Simulation summary

AlN(10-10) with one NH2 on each surface Al atom and one H on each surface N atom, surface N atom (bonded to H and Al, and to Si of the adsorbate; accepting an H bond from N, donating an H bond to N; level with the adsorbate-free surface's top heavy atom) beside the adsorbed product of the step N-H* + SiH3(NiPr2) → N-SiH3* + HNiPr2, areal coverage of 1.08 per square nanometer by HSE06 ΔSCF on r2SCAN+rVV10 geometries (remark: its lab check passed, but had no case like this; the product may have lower forms) → core-level N 1s binding energy (from the vacuum level of the adsorbate-free surface, calibrated to one measured line) 401.48 eV, core-level N 1s binding-energy shift (relative to the substrate's own line) 0.54 eV
amorphous Ga2O3, Ga atom (with a share of the trapped electrons; neighbours O at 1.90, 1.94 and 1.96 Å; nearest metal Ga at 2.45 Å; 2.54 Å from the defect) at interstitial H (charge -1; as a hydroxyl; nearest metals Ga at 2.4 Å, Ga at 2.5 Å, Ga at 2.7 Å, Ga at 2.9 Å and Ga at 3.2 Å) by LAK on r2SCAN geometries (remark: such values missed their lab check; a learned potential made the glass; metals trap two of the electrons; includes a lasting rearrangement of the glass) → quadrupole coupling C_Q of ⁷¹Ga -24.9 MHz, field-gradient asymmetry η 0.80
single Pt adatom on free-standing pristine monolayer 1H-WSe2 under 6% biaxial tensile strain by RPBE on r2SCAN+rVV10 geometries (remark: the same calculation in r2SCAN+rVV10 missed its lab check) → binding energy (at its deepest site, against the free atom, positive if bound) 2.48 eV, energy relative to the free atom (at the transition state for passing through) -1.48 eV
phosphorus vacancy near the interface of HfO2 with the In-terminated (001) surface of InP, distance into InP from interface 1 of 8.0 Å, interface 1 being the upper (001) face of InP with cation termination, against HfO2, neighbours 4 In by r²SCAN (remark: one site in one model; a metastable level in HSE06; not converged with the cell's size; the same calculation in HSE06 missed its lab check) → transition level above valence band of InP (+3/+2) 0.13 eV, transition level above valence band of InP (+1/0) 0.85 eV
α-quartz SiO2(10-10) with 7.6 vicinal silanols per nm², C atom (bonded to 3 H and Al; C-Al 1.98 Å; one of 2 alike) of intact adsorbed AlMe3, coverage 0.76 per nm² by r2SCAN+rVV10 → shortest bond length C-H 1.09 Å, longest bond length C-H 1.10 Å, height above the adsorbate-free surface's top heavy atom 2.4 Å
H/Si(001)-(2×1), band of the bend of SiH bonded to two Si and Sn (mixed with the bend of SiH bonded to three Si; the higher in wavenumber of 2 such; one mode per cell) at the reacting site before the step H* + H* → H2(g) (at neighbouring atoms of two dimers in one row (Si-H and Sn-H)), cell area 2.4 nm² by GGA-PBEsol (remark: not checked against measurements; rough, from few k-points) → infrared intensity (per cell, summed over both in-plane directions) 220 km/mol
gaseous SiCl3(iPr-amd), name: trichloro(N,N'-diisopropylacetamidinato)silane by r2SCAN-D4//ωB97X-D3(BJ) (remark: not checked against measurements) → vertical ionization energy 8.29 eV, adiabatic ionization energy 7.94 eV, adiabatic electron affinity 0.50 eV, anion vertical detachment energy 1.78 eV
reaction cyclo[C(CH3)(NCH3)N(CH3)SiH]* → SiHC(CH3)(NCH3)2* on Ni/Si-terminated NiSi(010) (axes b < a < c) by rev-vdW-DF2 (remark: this method missed its lab check) → activation barrier from the adsorbed reactant 0.25 eV
single arsenic vacancy near the interface of fully strained In0.5Al0.5As on (001)-oriented In0.5Ga0.5As, z = 9.5 Å into In0.5Ga0.5As, with z = 0 at interface 2, site surrounded by 2 Ga and 2 In nearest neighbours by HSE (remark: one site in one model) → net spin moment (charge state -2) 1 μB, shortest distance across the vacancy, Ga-In (charge state -2) 2.74 Å, largest Hirshfeld spin of one atom, on Ga (charge state -2) 0.16 μB
a-InGaZnO (In:Ga:Zn = 3:2:1), O atom (bonded to 3 In and 1 Ga; 2.90 Å from the defect) at interstitial H (charge -1; as H on metal; nearest metals In at 1.8 Å, Ga at 1.9 Å, Ga at 2.3 Å, In at 2.6 Å and Ga at 3.7 Å) by HSE06 on r2SCAN geometries (remark: such values missed their lab check; a learned potential made the glass; usually not the lowest form at this charge; includes a lasting rearrangement of the glass) → quadrupole coupling C_Q of ¹⁷O 3.31 MHz
(0001)-oriented wurtzite-phase ZnO, surface-hydroxylated to 5.6 bridging OH groups/nm², surface Zn atom (bonded to 4 O; 1.3 Å below the adsorbate-free surface's top heavy atom; Zn-O 1.95 to 2.03 Å) beside the adsorbed product of the step OH* + AcOH → OAc* + H2O, areal coverage of 0.92 per square nanometer by HSE06 ΔSCF on r2SCAN+rVV10 geometries (remark: the slab has an unscreened polarization field; the slab's own field lowers the top's lines by roughly 0.2 eV against the substrate's; the product may have lower forms) → core-level Zn 2p3/2 binding-energy shift (relative to the substrate's own line) 0.32 eV
initially clean Pd(111) after adsorption of 5.1 O atoms per nm², reaction O(g) → O(surface), 0.79 nm² surface cell by rev-vdW-DF2//r2SCAN+rVV10 (remark: r2SCAN+rVV10 missed its lab check; a rebuilt layer, which a real surface needn't reach; its electronic state is in doubt; r2SCAN+rVV10's magnetism here may be an artefact) → mean reaction energy (from zero up to this coverage) -4.37 eV
a-InGaZnO (In:Ga:Zn = 2:3:1), O atom (neighbours Ga at 1.88 Å (which has 5 O), Ga at 1.89 Å (5 O), In at 2.21 Å (6 O)), non-defective cell, melt-quench realization 6, spectrum broadened by 1 eV, photon energies calibrated using the experimental ZnO peak by r2SCAN with half a core hole (remark: not checked against measurements; a learned potential made the glass) → peak cross-section of the O K-edge absorption (1st of 3 peaks) 1.34 Mb, peak cross-section of the O K-edge absorption (2nd of 3 peaks) 0.79 Mb, peak cross-section of the O K-edge absorption (3rd of 3 peaks) 0.81 Mb
cadmium telluride (CdTe) (space group F-43m), fully relaxed (001)[100] shear deformation by r²SCAN → strain normal to the plane (at 28% shear strain) 11.7 %
β-PbF2(111), reaction Pb(HCOO)* + F* → Pb vacancy + PbF(HCOO)(g) at a top Pb atom (originally bonded to 7 F), 1.35 nm² cell by ωB97M-V//r2SCAN+rVV10 (remark: not checked against measurements; may include a rearrangement of the surface; the vacancy's form may be peculiar to r2SCAN+rVV10) → desorption energy of the etch product 2.70 eV
the reaction HCl* → Cl* + H* on Al-terminated γ-TiAl(110) precovered with 11.0 Cl per nm², 1.37 nm² cell by rev-vdW-DF2 (remark: this method missed its lab check on clean surfaces' barriers; the layer has a lower arrangement that the search missed; the surface itself rearranges; counts from the reactant's rearranged layer; the top may be too high, as its layer is in a higher form than the reactant's; may include a further rebuilding of the surface; the layer is metastable) → energy of the transition state relative to the gas-phase reactant 1.93 eV, energy of the transition state less that on the clean surface, both relative to the gas 2.11 eV
O vacancy decorated with 2 H atoms near the amorphous HfO2/amorphous Al2O3 interface, distance from interface 1 into the amorphous Al2O3: 0.1 Å by TASK (remark: one site in one model; one charge is only metastable; the passivant doesn't stay bonded at the defect; the defect moves or rebonds away from this site; a nearby site is lower; a lower state of another sort isn't counted; its depth differs with its charge; the same calculation in HSE06 missed its lab check) → transition level above valence band of amorphous HfO2 (+4/+3) 6.12 eV
a-InGaZnO4 model prepared by cooling at 3 K/ps, O atom (bonded to 1 In and 2 Ga; 2.70 Å from the defect) at interstitial H (charge -1; as H on metal; nearest metals In at 1.8 Å, Zn at 2.5 Å, Ga at 2.9 Å, In at 3.1 Å and Ga at 3.1 Å) by r²SCAN (remark: such values missed their lab check; a learned potential made the glass; usually not the lowest form at this charge; includes a lasting rearrangement of the glass) → quadrupole coupling C_Q of ¹⁷O 5.01 MHz, field-gradient asymmetry η 0.44
disilicon dinitride oxide (Si2N2O), Si primary knock-on atom (PKA), sinoite, axes c < b < a, struck atom with 3 N and 1 O bonds, 200-atom supercell at 0 K, kick tilted about 3° from [001], 12° from aiming at a bonded neighbour, straight-line impact parameter 0.2 Å relative to the Si atom 4.8 Å ahead, single MD run after a 22.6 eV kick by PBEsol on r2SCAN geometries (remark: not checked against measurements) → potential energy over the perfect crystal's (at the trajectory's highest frame) 15.20 eV
otherwise bare GaN(10-10), reaction CH3* + H* → CH4(g) (recombinative desorption) at two bonded surface atoms (B-CH3 and N-H), 1.32 nm² surface cell by transition-state theory on rev-vdW-DF2//r2SCAN+rVV10 (remark: r2SCAN+rVV10 missed its lab check on barriers) → log10 of the rate constant of crossing the barrier in s⁻¹ (700 °C) 3.5, log10 of the rate constant of crossing the barrier in s⁻¹ (900 °C) 5.2, log10 of the rate constant of crossing the barrier in s⁻¹ (1100 °C) 6.5
vertical stack of monolayer PtSe2 (top) and polar monolayer CuInP2Se6 (bottom), supercell √3×√3 over 1×1, rotated 30°, polar layer adapted to fit, change from the polar dipole pointing away from PtSe2 to pointing toward PtSe2 by optB86b-vdW (remark: not checked against measurements; sensitive to the choice of valence shells) → change in energy -0.63 meV/Å²
gaseous aluminium trifluoride (AlF3), Al atom (bonded to 3 F), free molecule by CCSD(T) with a fixed core hole on r2SCAN+rVV10 geometries (remark: its lab check passed, but lacked some of these elements) → core-level Al 2p3/2 binding-energy shift (relative to Al bonded to 3 Cl in gaseous AlCl3) 0.81 eV
germanium (Ge), manganese at a substitutional site (Mn_Ge), at the measured lattice, charge -2, spin 5/2, about Td symmetry, nucleus: Ge with 3 Ge at 2.43 to 2.44 Å and 1 Mn at 2.46 Å, 2.46 Å from the atom with the most spin, mean of 4 alike by PBEsol on HSE06 geometries → net spin on the atom (in its Voronoi cell) 0.031 electrons
indium gallium oxide (amorphous, 2 In per 1 Ga), Ga atom (bonded to 5 O at 1.87 to 2.04 Å), undefected host, quenched structure no. 5 by r²SCAN (remark: such values missed their lab check; a learned potential made the glass) → quadrupole coupling C_Q of ⁷¹Ga 16.4 MHz, field-gradient asymmetry η 0.74